When TaMg<sub>2</sub>N<sub>3</sub> (space group Cmc2<sub>1</sub>) is calculated with r2SCAN+rVV10, the formation energy is -1.3 eV/atom. When ScLiSe<sub>2</sub> (space group R-3m) is calculated with r2SCAN meta-GGA, the formation energy is -1.8 eV/atom. When La2Rh3Ga9 (space group C2/c) is calculated with r2SCAN meta-GGA, the formation energy is -0.8 eV/atom. When Zr<sub>2</sub>HfN<sub>4</sub> (space group Pnma) is calculated with r2SCAN meta-GGA, the formation energy is -1.8 eV/atom. We ran r2SCAN meta-GGA on Ag3SbS4 (space group Pmn21) and found that its formation energy is -0.2 eV/atom. When InPt<sub>2</sub>Dy (space group P6<sub>3</sub>/mmc) is calculated with r2SCAN+rVV10, the formation energy is -1.1 eV/atom. When Al<sub>3</sub>Au<sub>3</sub>Sr (space group Pmmn) is calculated with r2SCAN meta-GGA, the formation energy is -0.6 eV/atom. When Sn<sub>6</sub>Fe<sub>6</sub>Sc (space group P6/mmm) is calculated with r2SCAN meta-GGA, the formation energy is -0.1 eV/atom. We ran r2SCAN meta-GGA on TiCu<sub>4</sub>Te<sub>4</sub> (space group R3m) and found that its formation energy is -0.4 eV/atom. When Sc6VO12 (space group R-3) is calculated with r2SCAN meta-GGA, the formation energy is -3.4 eV/atom. We ran r2SCAN meta-GGA on NbHfC (space group Imma) and found that its formation energy is -0.6 eV/atom. We ran HSE06 hybrid DFT on FeCu<sub>3</sub>S<sub>4</sub> (space group I-42m) and found that its formation energy is -0.3 eV/atom. When BeNb (space group Pm-3m) is calculated with r2SCAN+rVV10, the formation energy is 0.1 eV/atom. We ran r2SCAN+U on Ti<sub>3</sub>La<sub>4</sub>O<sub>12</sub> (space group R-3) and found that its formation energy is -3.7 eV/atom. We ran HSE06 hybrid DFT on ZnErCsTe<sub>3</sub> (space group Cmcm) and found that its formation energy is -1.3 eV/atom. When Sc<sub>4</sub>Y<sub>3</sub>LaO<sub>12</sub> (space group Pm) is calculated with r2SCAN meta-GGA, the formation energy is -3.8 eV/atom. When AgSr<sub>3</sub>O<sub>4</sub> (space group Pm-3m) is calculated with r2SCAN meta-GGA, the formation energy is -2.3 eV/atom. When Ti<sub>2</sub>Ge (space group I4/mcm) is calculated with r2SCAN meta-GGA, the formation energy is -0.6 eV/atom. When Al31VO48 (space group R3) is calculated with r2SCAN meta-GGA, the formation energy is -3.3 eV/atom. When ZnCdTe<sub>2</sub> (space group I-42d) is calculated with HSE06+D3, the formation energy is -0.5 eV/atom. We ran r2SCANh on In<sub>6</sub>Bi<sub>17</sub>LuO<sub>36</sub> (space group P1) and found that its formation energy is -1.4 eV/atom. We ran r2SCAN meta-GGA on ThSi2 (space group P6/mmm) and found that its formation energy is -0.6 eV/atom. In experiments on it, the formation enthalpy is -174.1 kJ/mol, or -0.6015 eV/atom (hexagonal, 298 K). When Mo<sub>3</sub>MgS<sub>4</sub> (space group P-1) is calculated with r2SCAN meta-GGA, the formation energy is -1.0 eV/atom. We ran r2SCAN+rVV10 on NbHTe2 (space group P63/mmc) and found that its formation energy is -0.6 eV/atom.